Simulation summary

KCo2F6 (P42/mmc) by r2SCAN+U -> atomic volume 13.7 Å³/atom
Rb3YF6 (Fm-3m) by r2SCAN -> total magnetic moment per atom 0.00 μ_B/atom
α-strontium manganese trioxide (P63/mmc) by r2SCAN -> D_calc 5.46 g/cc, decomposition energy (negative if stable) -37 meV/atom, E_coh per atom 5.34 eV per atom
Na2H(OH) (Pmn21) by PBE -> atomic volume 14.6 Å³/atom
Rb3Cr4F12 (R-3), element: Cr by PBEsol+U+V -> average U value from linear response theory 6.91 eV, linear-response inter-site V averaged over the ligands 1.61 eV, d-orbital contribution to the valence band maximum from PBEsol+U+V 71 %
K3LuCl6 (P-31c) by PBE -> atomic volume 35.2 Å³/atom
orthorhombic dimanganese boride (Fddd) by r2SCAN -> D_calc 7.29 g/cc, decomposition energy (negative if stable) 37 meV/atom, E_coh per atom 4.49 eV per atom, DOS(EF) 0.22 per eV per atom [experiment: density 7.19 g/cm³ (orthorhombic, FeCrB type, single crystal, X-ray diffraction)]
LiMoN2F4 (I-4) by r2SCAN -> atomic volume 13.6 Å³/atom
K2LiRhCl6 (C2/m) by r2SCAN+rVV10 -> total magnetic moment per atom 0.00 μ_B/atom
RbNiCrF6 (P42/mmc) by r2SCAN -> calculated smallest direct band-gap energy Eg,dir 2.98 eV
YbHfO3 (Pm-3m) by PBE -> D_calc 9.49 g/cc, decomposition energy (negative if stable) 180 meV/atom, E_coh per atom 6.59 eV per atom, DOS(EF) 0.06 per eV per atom
beta-selenium(I) bromide by r2SCAN+D4 -> D_calc 4.05 g/cc, decomposition energy (negative if stable) 5 meV/atom